At the r2SCAN with half a core hole level, an O atom (neighbours Ga at 1.85 Å (which has 4 O), Ga at 1.86 Å (4 O), Zn at 2.00 Å (4 O); 2.83 Å from the defect) at an O vacancy (charge +2; the missing O was bonded to 1 In and 2 Ga; nearest metals In at 2.1 Å, Ga at 2.6 Å, Ga at 2.7 Å, Ga at 2.8 Å and Zn at 3.0 Å) in amorphous InGaZnO4 (remark: such values missed their lab check; a learned potential made the glass; includes a lasting rearrangement of the glass) shows a shift of the onset of the O K-edge absorption (relative to the same atom without the defect) of -0.22 eV and a shift of the centroid of the O K-edge absorption (relative to the same atom without the defect) of -0.09 eV.